Calculated properties

We ran collision-limit rate theory on ωB97M-V//ωB97X-D3(BJ) on TiHCl3 + AlH3 → TiH2Cl2 + AlH2Cl (gas-phase ligand exchange) (remark: not checked against measurements; no saddle was found, and the real rate may be far lower) and found that its base-10 logarithm of an upper limit to the limiting high-pressure rate constant k∞ in cm³ molecule⁻¹ s⁻¹ at 100 °C is -11.9, its base-10 logarithm of an upper limit to the limiting high-pressure rate constant k∞ in cm³ molecule⁻¹ s⁻¹ at 200 °C is -11.1, its base-10 logarithm of an upper limit to the limiting high-pressure rate constant k∞ in cm³ molecule⁻¹ s⁻¹ at 300 °C is -10.6 and its base-10 logarithm of an upper limit to the limiting high-pressure rate constant k∞ in cm³ molecule⁻¹ s⁻¹ at 400 °C is -10.2.
We ran harmonic transition-state theory on rev-vdW-DF2 on the reaction AlH3(N(CH3)3)* → AlH2(N(CH3)3)* + H* on Al/Ir-terminated IrAl(110) precovered with 9.8 F per nm² (in-plane cell area 1.02 nm²) (remark: this method missed its lab check on clean surfaces' barriers; the layer has a lower arrangement that the search missed; the surface itself rearranges; counts from the reactant's rearranged layer; the top may be too high, as its layer is in a higher form than the reactant's; the search may have missed a lower arrangement of the layer; may include a further rebuilding of the surface; may be too fast, as any rise to the separated fragments isn't counted) and found that its log10 of the reactive sticking coefficient at 300 °C, neglecting site blocking by the layer is 0.0.
We ran PBEsol on r2SCAN+rVV10 geometries on perovskite KTaO3 ((110) film at 0% biaxial strain, space group Pm-3m, pseudocubic axes a ≤ b) (remark: not checked against measurements) and found that its mean Z*aa(K) is 1.15 e, its bb component of the Born effective charge tensor averaged over K sites is 1.15 e, its average Born effective charge of K along the c axis is 1.15 e, its mean Z*aa(Ta) is 8.75 e, its bb component of the Born effective charge tensor averaged over Ta sites is 8.75 e and its average Born effective charge of Ta along the c axis is 8.75 e.
When N2H4* → 2 NH2* on NH-precovered Rh(211) (9.4 NH/nm²) (in-plane cell area 1.07 nm²) is calculated with r2SCAN+rVV10//rev-vdW-DF2 (remark: the same calculation in rev-vdW-DF2 missed its lab check on clean surfaces' barriers; the barrier may be too high, as the path starts above the reactants' lowest state; the layer rearranges into a higher form than its reference, and a lower one may exist; the slab's lower magnetic state isn't used), the energy barrier for the surface reaction from the adsorbed initial state is 0.96 eV, the reverse barrier referenced to the products adsorbed separately is 2.61 eV and the ETS(covered) − ETS(clean), both relative to the gas phase is 1.56 eV.
When an N atom (bonded to 3 Si) of intact adsorbed trisilylamine on bare β-Si3N4 (0001) surface (at a coverage of 0.67/nm²) is calculated with r2SCAN ΔSCF on r2SCAN+rVV10 geometries (remark: not checked against measurements; the surface is metastable, as it has a lower form; at best metastable, as a reacted form is lower), the N 1s BE shift from N with 3 bonded Si neighbors in SiH3(NSi2H6) vapor is 0.58 eV, the initial-state contribution to the N 1s core-level shift relative to N bonded to 3 Si in gas-phase SiH3(NSi2H6) is 2.08 eV and the electronic relaxation part of the nitrogen 1s XPS shift, referenced to N attached to 3 Si in SiH3(NSi2H6) vapour is -1.50 eV.
When Ru(C3H9O3P)4H2 (solid, SMILES for C3H9O3P: COP(OC)OC) (6 formula units per primitive cell of the P-1 molecular crystal) is calculated with rev-vdW-DF2, the mass density is 1.637 g/cm³.
We ran RPBE on r2SCAN geometries on vacancy-mediated Si diffusion in hafnium(IV) carbide (Fm-3m, No. 225) (substitutional on the C site, paired with V_C) (remark: not checked against measurements) and found that its solute–vacancy binding enthalpy at 0 K (positive when the pair is bound) is 0.12 eV.
When the gas-phase protolysis Al(CH3)2Cl + CH3CH2OH → Al(CH3CH2O)(CH3)Cl + CH4 is calculated with CCSD(T)//ωB97X-D3(BJ) (remark: the same calculation in ωB97M-V missed its lab check on activation energies), the enthalpic barrier at 298 K from infinitely separated reactants along the singlet reaction path is -23.2 kJ/mol.
We ran DD-PBE0 + transition-state theory with r2SCAN prefactors on an O vacancy in amorphous In-Ga-Zn oxide (In:Ga:Zn = 1:2:1) (171-atom sample no. 8) (remark: a learned potential made the glass; not checked against measurements; corrected for the glass's own relaxation) and found that its common logarithm of the defect's diffusion coefficient in cm² s⁻¹, charge state +2, 100 °C is -20.1, its common logarithm of the defect's diffusion coefficient in cm² s⁻¹, charge state +2, 200 °C is -16.2, its common logarithm of the defect's diffusion coefficient in cm² s⁻¹, charge state +2, 300 °C is -13.6 and its common logarithm of the defect's diffusion coefficient in cm² s⁻¹, charge state +2, 400 °C is -11.9.
We ran rev-vdW-DF2 on the band of the skeletal bend at N bonded to two C and two Cu (mixed with the symmetric Cu-N stretch of N bonded to two C and two Cu; rock of CH3 bonded to N; one mode per cell) at the reacting site after the step SiMe3(NMe2) → SiMe3* + NMe2* on bare Cu(110) (1.1 nm² cell) (remark: such values missed their lab check in r2SCAN+rVV10; the product may have lower forms) and found that its harmonic normal-mode frequency is 475 1/cm.
We ran DFT-r2SCAN on nitrogen-doped ZnTe (F-43m) with a dopant concentration of 5.6×10²⁰ atoms/cm³ (3.12% of the tellurium replaced) (without spin-orbit coupling, r2SCAN+rVV10 cell size and shape kept as before doping, periodically spaced neutral dopants) (remark: the same calculation in HSE06 missed its lab check) and found that its shift of the absorption onset to higher energy on adding as many holes to the rigid bands of the undoped host is 0.290 eV, its optical effective mass of the undoped host at the same hole concentration in the rigid-band approximation is 0.522 m0 and its unscreened Drude plasma frequency of the pure host with equivalent rigid-band hole doping is 1.21 eV.
We ran HSE06 + transition-state theory with a kT/h prefactor on an As–As bonded As dangling bond with two further Ga back-bonds, close to the Al2O3-on-As-terminated GaAs(001) interface (1.6 Å into the GaAs from interface 2, the lower As-terminated (001) face of GaAs against Al2O3, total charge 0, reaction: As-H + H′2 → As-H′ + HH′) (remark: one path at one site in one model; an end point may not be fully relaxed; more than one step, with one saddle converged; the path dips below its start; not checked against measurements) and found that its log10 kf (kf in s⁻¹, ZPE-corrected) at 125 °C is 3.6 and its log10 kf (kf in s⁻¹, ZPE-corrected) at 400 °C is 7.7.
We ran DD-PBE0 on HSE06 geometries on a Li substitutional on Ga neighboring a S substitutional on N (Li_Ga–S_N) in wurtzite gallium mononitride (charge 0, spin 1/2, about Cs symmetry, nucleus: N with 4 Ga at 1.94 to 1.96 Å, 3.0 Å from the atom with the most spin, mean of 2 alike) and found that its ¹⁴N isotropic hyperfine coupling constant is 3.21 MHz, its axial part b of the ¹⁴N hyperfine interaction (A∥ = a_iso + 2b) is 2.55 MHz, its ¹⁴N NQCC is 0.18 MHz and its site spin magnetisation (Voronoi-cell integration) is 0.045 electrons.
When outward H diffusion at the Ni-terminated (100) facet of δ-Ni2Si (axes b < a < c, the most weakly bound atom of an adsorbed layer of 9.6 H atoms/nm² (5 per cell), with the others left on the surface, from its most stable site up to 2.15 Å deep to that on the surface, no tunneling) is calculated with rev-vdW-DF2 + harmonic transition-state theory (remark: not checked against measurements), the common logarithm of the first-order rate constant (s⁻¹) at 200 °C is 8.6, the common logarithm of the first-order rate constant (s⁻¹) at 300 °C is 9.4 and the common logarithm of the first-order rate constant (s⁻¹) at 400 °C is 9.9.
We ran HSE06 ΔSCF on r2SCAN+rVV10 geometries on a surface Cu atom (bonded to O, and to Cl of the adsorbate; 0.5 Å below the adsorbate-free surface's top heavy atom) beside reacted AlMe2Cl (split into CH3AlCl (on Cu and O) and CH3O (with O from the slab, with no bond to the surface)) on bare Cu2O(111) (coverage 0.81 per nm²) (remark: its lab check passed, but had no case like this; another termination may be more stable; the surface is metastable, as it has a lower form; its calibration, in a metal, may not carry over; other products may be lower; less sure for a transition metal in a compound) and found that its binding energy Eb of the copper 2p3/2 level with respect to the vacuum level of the surface without adsorbates (calibrated to one measured line) is 938.07 eV.
When an unsupported (001) film with a thickness of 1.09 nm, made of hafnium disilicide (Cmcm, No. 63) (6 atomic layers thick, [100] transport at 300 K, states projected onto atom-centered spheres) is calculated with DFT-r2SCAN, the fraction of the ballistic conductance carried by layer 1 from the top (Hf/Si) is 19.1 %, the fraction of the ballistic conductance carried by layer 2 from the top (Hf/Si) is 14.9 % and the fraction of the ballistic conductance carried by layer 3 from the top (Hf/Si) is 16.0 %.
We ran B3LYP-D4/C-PCM on the first transition state in the aqueous oxidation of the Si-Si bond of Si(SiH3)2F-SiH3 (a cluster model of silicon) by H2O2 with F⁻ (3 further explicit waters, etchant at 1 mol/L, its parts already together, multistep oxidation; at this point: Si-O forms and H transfer) and found that its Si–Si distance to the leaving group is 2.355 angstrom, its abs(ν_imag) is 75 1/cm, its Si-O distance (forming bond) is 2.134 angstrom and its angle between the incoming and leaving groups at the reaction center is 85 °.
We ran DFT-HSE06 on a La substitutional on Hf (La_Hf) in polar orthorhombic hafnium(IV) oxide (Pca21, No. 29) (charge 0, spin 1/2, about C1 symmetry, nucleus: O with 3 Hf at 2.11 to 2.24 Å and 1 La at 2.43 Å, 4.66 Å from the atom with the most spin) (remark: a lower, rearranged state exists; the electron may be partly the host's own) and found that its p-orbital spin population in the atom's PAW sphere is 0.015 electrons.
When MoO2Cl adsorbed on Si-terminated Mo3Si(110) precovered with 11.8 O per nm² (1.35 nm² cell) is calculated with rev-vdW-DF2 (remark: the surface itself rearranges; the layer rearranges into a higher form than its reference, and a lower one may exist; the layer has a lower arrangement that the search missed), the net Bader charge of the adsorbate is -1.72 e, the change in work function due to adsorption is 0.22 eV and the highest harmonic vibrational frequency of the adsorbate is 676 1/cm.
We ran DD-r2SCAN on an Al substitutional on Si neighboring a Ge substitutional on Si (Al_Si–Ge_Si) in α-quartz silicon(IV) oxide (total magnetization (μB): 1 for q = 0, 0 for q = -1) (remark: such values missed their lab check) and found that its Eem for electron capture at q = 0 (vertical, if radiative) is 5.75 eV, its vertical electron photoionization energy of the defect in charge state -1 is 8.95 eV, its vertical transition energy for radiative hole capture, initial charge state -1 is 1.63 eV and its vertical absorption energy for exciting a valence band electron to the defect at charge 0 is 4.83 eV.
We ran a mean-field microkinetic model on rev-vdW-DF2 (worse than guessing on published processes) on thermal ALD of RuAl on Al/Ru-terminated RuAl(110) from Ru(C6H6)(chd), then Al(C2H5)3 (doses: 10 Pa for 2 s then 100 Pa for 10 s, with 5 s purges, chd: 1,3-cyclohexadiene) (remark: this model missed its lab check; the model has no sink for the precursor's carbon, so any that stays limits growth; no growth of RuAl, with solid C favoured; that may be false, as this functional puts deposition too far uphill) and found that its net Al GPC at 100 °C is 0.00 atoms/nm², its net Ru GPC at 100 °C is 0.00 atoms/nm², its net Al GPC at 200 °C is 0.00 atoms/nm², its net Ru GPC at 200 °C is 0.00 atoms/nm², its net Al GPC at 300 °C is 0.00 atoms/nm² and its net Ru GPC at 300 °C is 0.00 atoms/nm².
When the reaction IrCl(CO)3* → Ir(CO)3* + Cl* on Si-terminated IrSi(011) (axes b < a < c) precovered with 7.6 Cl per nm² (in-plane cell area 1.57 nm²) is calculated with RPBE//rev-vdW-DF2 (remark: a bond is so stretched that an adsorbate may be little more than its pieces; the layer rearranges into a higher form than its reference, and a lower one may exist; an adsorbed state may be short-lived; it may split as it lands; the barrier may be far too high, as the path may not begin at the reactant's lowest pose; the reactant is unbound in this method, so this means little), the energy barrier for the surface reaction from the adsorbed initial state is 0.99 eV.
We ran r2SCAN+rVV10 on a Ga atom (in C4H10GaO3; bonded to 2 C, and to 2 O of the surface) of the adsorbed product of the step O-GaEt2* + O3 → O-GaEt(CH2CH2-OOOH)* (earlier: GaEt3 binds at O-H and loses Et as C2H6) on hydroxylated β-Ga2O3(010) (5.8 terminal OH/nm², 5.8 bridging OH/nm²) (at a coverage of 0.73/nm²) (remark: the product may have lower forms) and found that its shortest Ga-C bond distance is 1.97 angstrom, its maximum Ga–C bond length is 1.98 angstrom, its shortest Ga–O bond length to the surface is 1.92 angstrom, its max. Ga-O bond length (adsorbate-substrate) is 1.98 angstrom and its perpendicular height above the outermost heavy atom of the adsorbate-free substrate is 0.0 angstrom.
We ran DFT-HSE06 on an aluminum–nitrogen divacancy (V_Al–V_N) in wurtzite aluminium nitride (total magnetic moment 1 μB for q = +1 and 0 μB for q = 0, metastable configuration at q = 0) (remark: the carrier changes its orbital on the way; such barriers missed their lab check, and real ones can be far lower) and found that its hole capture barrier from Marcus theory (initial charge state 0) is 0.31 eV.